Simulation summary

Calculations on monoclinic Li2ZnGeS2Se2 (C2) with DFT-PBEsol (remark: doubtful) yield a mean electron mass of 0.22 m_e.
With MS-PBEl, we obtain for Ag$_2$CdSiSe$_4$ (Pmn2$_1$) a mean electron mass of 0.12 m_e.